{"formula": "Ir4CuAuZn6", "sg": "C2/m", "xc": "PET-OMAD-S (machine-learned potential)", "bulk elastic modulus [GPa]": 191}